Computed values

Sn single atom on pristine 1T-phase HfS$_2$ monolayer, free-standing, at its adsorption site | r2SCAN+rVV10 (remark: the spin state depends on the k-mesh) | Hirshfeld moment of Sn 0.04 μB | net spin moment 2 μB
Sn single atom on pristine 1T-phase PtS$_2$ monolayer, free-standing, at its adsorption site | r2SCAN+rVV10 (remark: the spin state depends on the k-mesh) | Hirshfeld moment of Sn 0.00 μB | net spin moment 0 μB